Q: What does DD-RSH-CAM give for Li_Cd in zinc-blende cadmium(II) sulfide [F-43m]?
A: The dNN(Li–S) at q = +1 is 2.34 Å, the off-centre displacement of the Li atom at charge +1 is 0.53 Å, the dNN(Li–S) at q = -1 is 2.44 Å and the off-centre displacement of the Li atom at charge -1 is 0.05 Å.